DFT results

yttrium nickel silicide (YNiSi2) (space group Cmcm, No. 63) | r²SCAN | net magnetization 0.00 μ_B/atom